DFT results

crystal & space group & system & method & remark & result \\
\hline
Cs₂TeCl₄Br₂ & I4/mmm & - & PET-MAD-S 1.6 (machine-learned potential) & - & C44 8.07 GPa; Poisson's ratio ν_H in the Hill approximation 0.268; aggregate compressional wave velocity V_P 2.323 km s⁻¹; aggregate shear-wave velocity V_S 1.308 km s⁻¹; Debye temperature from elastic wave velocities 133.5 K \\
Ag₃Ga₂BiSe₆ & C2/m & - & HSE06 hybrid DFT & doubtful: it includes the strain energy of another functional's geometry & E_form -0.35 eV atom⁻¹ \\
Ba₂MgZnAs₄ & I-4m2 & - & PET-MAD-S 1.6 (machine-learned potential) & - & wavenumber of the lowest-lying optical phonon at the Brillouin zone centre (negative if imaginary) -237.6 cm^-1 \\
Rb₂SnCl₄I₂ & I4/mmm & - & DFT (PBEsol) & - & E_form -1.37 eV atom⁻¹ \\
MoCr₅AlGa & Pmm2 & (001) biaxial strain, ε = +1.2% & DFT (PBEsol) & - & density of states within about 0.2 eV of the Fermi energy 0.678 states/eV per atom; strain-induced change in total energy 4.930 meV atom⁻¹; mean in-plane stress (negative in compression) 5.465 GPa \\
HfPt₂Se₆ & C2/m & - & r²SCAN+rVV10 & - & E_form -0.78 eV atom⁻¹ \\
TiTa4Fe5 & P4/mmm & -1.2% biaxial strain in the (001) plane & DFT (PBEsol) & - & a-axis length 2.969 angstrom; unit-cell edge length c 15.26 angstrom; mass density 12.98 g cm⁻³; average nearest-neighbor distance 2.590 angstrom; minimum distance from Fe to its nearest neighbors 2.555 angstrom; longest Fe bond length in the first coordination shell 3.071 angstrom \\
Al₅PAs₃Sb & Imm2 & - & HSE06 hybrid DFT & - & computed direct gap E_g,dir 1.784 eV \\